{"compound": "CoWP", "space_group": "Pnma, No. 62", "system": "(001)-oriented surface, 10.0 Å film", "method": "LDA", "remark": "doubtful", "vacuum work function [eV]": 4.60}
{"compound": "CdIn", "space_group": "P4/nmm", "system": "(110) surface, 6.7 Å film", "method": "PW91", "vacuum work function [eV]": 3.85}
{"compound": "MgCdZn₂O₄", "space_group": "Amm2, No. 38", "system": "(010)-oriented surface, 4.0 Å film", "method": "PBE", "vacuum work function [eV]": 5.63}
{"compound": "PdAu", "system": "slab model of the (112̄0) surface, about 8 Å thick, with Ag for the outermost Au", "method": "PBE", "vacuum work function [eV]": 4.40}
{"compound": "CoNiGeSi", "space_group": "Pmc2₁, No. 26", "system": "(010)-oriented surface, 11.8 Å film", "method": "r2SCAN", "vacuum work function [eV]": 4.30}
{"compound": "Ni₃Bi₄", "space_group": "C2/m, No. 12", "system": "(001)-oriented surface, 10.9 Å film", "method": "PBEsol", "vacuum work function [eV]": 4.14}
{"compound": "GeSe", "system": "Al(Ge) defect in a sheet, 5.56% Al", "method": "PW91", "vacuum work function [eV]": 3.91}
{"compound": "WMo", "space_group": "Cmmm, No. 65", "system": "(010)-oriented surface, 18.0 Å film", "method": "PBE", "vacuum work function [eV]": 4.69}